{"compound": "ZrSnS3Se", "space_group": "Cm", "system": "sheet, 2 layers", "method": "r2SCAN+D3(BJ)", "remark": "doubtful", "VBM depth below vacuum [eV]": 6.62}
{"compound": "magnesium chromium sulfide (MgCr₄S₈)", "space_group": "R-3m", "system": "substitutional iron on the chromium site (site 2 of 2), 1 in every 8 substituted", "method": "WC", "remark": "doubtful: it includes the strain energy of another functional's geometry", "substitution energy [eV]": 1.03}